DFT results

HSE gives Sn replacing Ga near the amorphous SiO2/amorphous InGaZnO4 interface (structural model 2) (6.3 Å into the amorphous InGaZnO4 from interface 1) (remark: one site in one model; shallow levels aren't counted) a stable charge across the gap of amorphous InGaZnO4 of 1 e.